Simulation summary

With Boltzmann equation in r2SCAN+rVV10, we obtain for CdZnSn2Sb4 (#82) (remark: without scattering by electrons) a ratio of the lattice thermal conductivity in r2SCAN with dispersion forces at 300 K in the best direction to that in the worst of 1, a lattice thermal conductivity in r2SCAN with dispersion forces at 300 K in the worst direction of 7.00 W/(m K) and a mean lattice thermal conductivity at 300 K by the Boltzmann equation in r2SCAN of 7.20 W/(m K).
With Boltzmann equation in r2SCAN+rVV10, we obtain for NiPtS2Br2 (#164) (remark: without scattering by spins) a ratio of the lattice thermal conductivity in r2SCAN with dispersion forces at 300 K in the best direction to that in the worst of 89.2, a lattice thermal conductivity in its worst direction at 300 K by the Boltzmann equation in r2SCAN of 0.49 W/(m K) and a mean lattice thermal conductivity at 300 K by the Boltzmann equation in r2SCAN of 29.52 W/(m K).